As$_{11}$K$_3$ (space group Pbcn) / r²SCAN+rVV10 / calculated least direct gap 1.67 eV
Y8ZnIn3 (space group P63mc) / r2SCAN / states at the Fermi level per eV per atom of its element (Y 4d) 0.71 / states at the Fermi level per eV per atom of its element (Zn 3d) 0.016 / states at the Fermi level per eV per atom of its element (In 5s) 0.010 / states at the Fermi level per eV per atom of its element (In 5p) 0.20